Simulation summary

reaction Al(CH3CH(CH2)CH3)2(Cp)* → Al(CH3CH(CH2)CH3)2* + (Cp)* on Al-terminated θ-CuAl2(001)
functional: r2SCAN+rVV10//rev-vdW-DF2
remark: this method puts whole depositions too far uphill
reaction energy (each species adsorbed separately): -0.22 eV

reaction cyclo[C(CH(CH3)2)CH(O)CHC(CH3)CHCH]* → cymene* + O* on Ru(0001), cymene: p-cymene
functional: r2SCAN+rVV10//rev-vdW-DF2
remark: not checked against measurements
reaction energy (each species adsorbed separately): -1.56 eV

Cl transfer from Al(CH3CH(CH2)CH3)2Cl* to the Al/Ir-terminated IrAl(110) surface to give Al(CH3CH(CH2)CH3)2* and Cl*
functional: rev-vdW-DF2
remark: this method puts whole depositions too far uphill; an adsorbate has partly split
reaction energy (each species adsorbed separately): 0.10 eV

the reaction AlH2I* → AlHI* + H* on Al-terminated Al3Ta(110)
functional: r2SCAN+rVV10//rev-vdW-DF2
remark: this method puts whole depositions too far uphill
reaction energy (each species adsorbed separately): 0.77 eV

amorphous SiO2 with 4.1 OH per nm², reaction O-[C4H12NSi]* + Mo(NtBu)2(NMe2)2 → O-Mo(NtBu)2(NMe2)* + [C4H12NSi]NMe2 (Mo(NtBu)2(NMe2)2 = bis(tert-butylimido)bis(dimethylamido)molybdenum) at a full inhibitor layer of bis(dimethylamino)dimethylsilane (bound by SiMe2(NMe2)2 + H* → SiC4H12N* + C2H7N; 2.1 per nm²), 1.45 nm² cell
functional: ωB97M-V//r2SCAN+rVV10
remark: not checked against measurements; one patch of a glass that a learned potential made; the slab has a lower form
reaction energy (from the separated reactants to the adsorbed products): 0.19 eV
reaction energy (from the separated reactants to the separated products): 0.01 eV

amorphous SiBCN network in which 8% of the atoms are hydrogen (simulation cell Si28B24N54C8H10), reaction B-N + H2O → B-OH + H-N of one molecule with one B-N bond, at one 1.49 Å bond picked as typical, with the attacked B bonded to 2 N and 1 C, and the leaving N to 1 B and 2 Si at angles of 104° and 129° to the bond
functional: r2SCAN on r2SCAN+rVV10 geometries
remark: the same calculation in r2SCAN+rVV10 missed its lab check on reaction energies; the glass is a bond-switching model; this glass's gap and easiest reactions may be those of defects
reaction energy (from the free gas and the empty glass, negative if favourable): -0.59 eV

non-crystalline Si3N4 with 4.3 surface NH2 and 4.3 surface NH per square nanometer, reaction N-H* + Ru(EtCp)2 → N-Ru(EtCp)* + EtCpH (Ru(EtCp)2 = bis(ethylcyclopentadienyl)ruthenium) at a full inhibitor layer of methanesulfonic acid (bound by MeSO3H + NH2* → CH3SO3* + NH3; 3.4 per nm²), 1.16 nm² cell
functional: HSE06-D3(BJ)//r2SCAN+rVV10
remark: not checked against measurements; its edge-sharing tetrahedra may be unusually reactive; one patch of a glass that a learned potential made; the slab has a lower form
reaction energy (from the separated reactants to the adsorbed products): 2.76 eV
reaction energy (from the separated reactants to the separated products): 3.10 eV

bare TiN(100), reaction HBpin → C6H12BO2* + H* (by C-H scission, on the surface's metal atoms; HBpin = pinacolborane), 1.16 nm² cell
functional: r2SCAN+rVV10
remark: not checked against measurements
reaction energy (from the separated reactants to the adsorbed products, with the surface annealed): -0.32 eV

CCHCHCHC(ads) → CCHCHCC(ads) + H(ads) on NiAl(110) with mixed Al/Ni termination
functional: optB88-vdW//rev-vdW-DF2
remark: not checked against measurements
reaction energy (each species adsorbed separately): 0.74 eV

amorphous HfO2 with 6.7×10¹⁴ OH/cm², reaction O-H* + Hf(NMe2)4 → O-Hf(NMe2)3* + HNMe2 (Hf(NMe2)4 = tetrakis(dimethylamido)hafnium) at a full inhibitor layer of 1,2,4-triazole (bound by triazole + OH* → C2H2N3* + H2O; 4.2 per nm²), less one molecule per cell,, 1.19 nm² cell
functional: HSE06-D3(BJ)//r2SCAN+rVV10
remark: not checked against measurements; one patch of a glass that a learned potential made
reaction energy (from the separated reactants to the adsorbed products): -1.64 eV
reaction energy (from the separated reactants to the separated products): -1.37 eV

the reaction SiClI* → SiCl* + I* on Si-terminated tetragonal MoSi2(112)
functional: r2SCAN+rVV10//rev-vdW-DF2
remark: not checked against measurements; the surface itself rearranges
reaction energy (each species adsorbed separately): -0.33 eV

hydroxylated wurtzite ZnO(0001) with 5.6×10¹⁴ cm⁻² bridging OH groups, reaction O-H* + HfCl4 → O-HfCl3* + HCl (first ligand exchange), 1.08 nm² cell
functional: RPBE//r2SCAN+rVV10
remark: not checked against measurements; the polar slab has an unscreened field
reaction energy (from the separated reactants to the separated products): -0.82 eV
reaction energy (from the separated reactants to the separated products, at the best site found): -1.36 eV

loss of one H atom from adsorbed CH3C(O)2CHC(CH3)O to the Mo(111) surface, leaving CH3C(O)2CHC(CH2)O* and H*
functional: rev-vdW-DF2
remark: not checked against measurements
reaction energy (each species adsorbed separately): -0.35 eV

reaction CH2NH2(a) → CHNH2(a) + H(a) on Al-terminated γ-TiAl(110)
functional: rev-vdW-DF2
remark: not checked against measurements
reaction energy (each species adsorbed separately): -0.16 eV

stepped Si(001)-(2×1) with nonrebonded SB steps, H-terminated except at the reaction site, reaction GaCl3(g) → GaCl2* + Cl* (dissociative adsorption) at two neighbouring atoms of a step's edge (bare Si and bare Si), 4.73 nm² cell
functional: RPBE//r2SCAN+rVV10
remark: not checked against measurements
reaction energy (from the separated reactants to the product): -1.83 eV

hydrogenated amorphous silicon carbonitride (SiCN:H) with 39% H (modelled as Si36N22C28H54), reaction Si-C + NH3 → Si-NH2 + H-C of one molecule with one Si-C bond, at one 1.96 Å bond picked for a low transition state, with the attacked Si bonded to 1 N and 3 C, and the leaving C to 1 H and 3 Si at angles of 102°, 111° and 121° to the bond
functional: r2SCAN+rVV10
remark: this method missed its lab check on reaction energies; the glass is a bond-switching model
reaction energy (from the free gas and the empty glass, negative if favourable): -0.86 eV